Compound, Space group, Case, Theory, Remark, Valence band maximum below the vacuum level [eV]
HPN2, P2_12_12_1, "(1 0 0) facet, slab thickness = 9.3 Å", WC, -, 5.9
Sn3S2Se4, C2/m, "2D form, 1L", LDA, -, 6.2
Cd2HgSSe2, I-4m2, "(100) surface, 4.3 Å film", PBEsol+D3, -, 5.6
Pb2SnSeTe2, P3m1, "(11-20) facet, slab thickness = 4.4 Å", HSE06, -, 5.1
Mo2SeTe3, P2/m, "2D form, 1L", HSE06, doubtful, 5.1
Ag2HgGeSe2Te2, Fmm2, "(110) surface, 6.1 Å film", LDA, "doubtful: the cells may differ in a second way, such as a distortion that only some of them made, so their differences needn't come from the stated change", 5.4
Mn2NiO8, P-3, "2D form, 2 monolayers", r2SCAN, -, 8.1
CdHg3S2Te2, R3m, "(11-20) surface, 6.6 Å film", HISS, -, 6.0